Computed values

| Compound | Symmetry | Case | Theory | Remark | Surface energy [J/m²] |
|---|---|---|---|---|---|
| tetragonal AgIn2NaTe4 (100) | I-42m | t_film = 6.4 Å | PBEsol+D3(BJ) | doubtful: it includes the strain energy of another functional's geometry | 0.78 |
| tetragonal As3BGa2 (100) | I-4m2 | t_film = 9.4 Å | MACE-MPA-0 (machine-learned potential) | - | 0.46 |
| WIr8 | I4/mmm | (001) surface, 5.8 Å film | PBEsol | - | 3.59 |
| tetragonal Hf2InPt2Sb (110) | I-42d | t_film = 4.5 Å | r2SCAN+D3(BJ) | - | 1.94 |
| monoclinic SrZn3 (100) | C2/m | t_film = 15.2 Å | BEEF-vdW | doubtful: it includes the strain energy of another functional's geometry | 0.71 |
| rhombohedral C2TeY4 (11-20) | R-3m | t_film = 9.2 Å | r2SCAN+SOC | doubtful: it includes the strain energy of another functional's geometry | 1.11 |
| tetragonal BiIn3Te4 (100) | I4/mmm | t_film = 9.4 Å | HSE06 | doubtful: it includes the strain energy of another functional's geometry | 0.22 |
| tetragonal IrNiSb2Sr (100) | P4/nmm | t_film = 11.4 Å | HSE06 | doubtful: it includes the strain energy of another functional's geometry | 0.85 |